substitutional Sn on W sites at the (114)[1-10] symmetric tilt grain boundary of C11b-WSi2, most stable site, one solute atom per 0.82 nm²
functional: DFT-r2SCAN
closest Sn-Si separation at the solute atom: 2.62 Å
closest Sn-W separation at the solute atom: 2.85 Å
Bader partial charge of the Sn impurity atom: 0.44 e
atomic volume of the Sn solute (Voronoi): 16.4 Å3